First-principles data

[r2SCAN+rVV10, against HSE06's band edges] tetragonal MgBeSn2As4 (space group I-4, No. 82), P_i: EC − ED = 0.59 eV, acceptor energy level EA measured from the top of the valence band = 0.70 eV, distance of the deepest charge transition level from the closer band edge = 0.59 eV
[r2SCAN+rVV10] orthorhombic Au2GeSe2S (space group Cmc2_1, No. 36): crystallographic density Dx = 7.72 g/cc, E_compound − E_competing phases = 172 meV/atom, cohesive energy Ec = 3.39 eV atom⁻¹